Computed values

With LDA, we obtain for an Ir atom occupying a Rh lattice site in full-Heusler LiRhGa2 (1 out of 8) a substitution energy of 0.26 eV.
With HISS, we obtain for rock-salt InAs in Fm-3m (remark: doubtful) a density of states within about 0.4 eV of the Fermi level of 0.359 states/eV per atom.
With SOGGA, we obtain for the (010) facet of monoclinic Al1 Cd1 Cu1 Te3 in Cm (6.5 Å thick film) an electron affinity of 4.03 eV.
Calculations on rhombohedral Ba1 Co2 O8 P2 in R-3 with GAM yield a largest spin moment on one atom of 2.610 μB.
Calculations on the (001) facet of monoclinic Br1 Li1 O2 Po1 in P21/m (21.5 Å thick film) with PET-MAD-S 1.6 (machine-learned potential) yield a surface energy of 0.75 J/m2.
With B3LYP, we obtain for a neutral H interstitial in monoclinic K3 Na1 Sn2 Zn2 in Pm (32 atoms per supercell) a largest spin moment on one atom of 0.027 μB.
Calculations on the (111) facet of cubic Pu1 Rh3 in Pm-3m (9.1 Å thick film) with LDA yield a surface energy of 2.26 J/m2.
With r2SCAN, we obtain for monoclinic Au7 Cd3 in C2/m a density of states within about 0.4 eV of the Fermi level of 0.269 states/eV per atom.